Formula  System  Method  Remark  Desorption energy of the etching product [eV]
a-AlF₃  reaction Al(C2H5)3* → Al vacancy + Al(C2H5)3(g) at a top Al atom (originally bonded to 5 F), surface unit cell of 1.39 nm²  HSE06-D3(BJ)//r²SCAN+rVV10  not checked against measurements; a state may be metastable; one site of one small amorphous model  2.06